RPBE//r2SCAN+rVV10 predicts that AlN (10-10) slab with every top Al bonded to one F and every top N to one H, after 3.2 N/nm² were exchanged, each N for 3 F (periodic surface cell, 0.93 nm² in area) (remark: a rebuilt layer, which a real surface needn't reach) has a ΔV_vac relative to the unmodified surface, referenced to the bulk-like potential in the slab interior of 0.93 eV.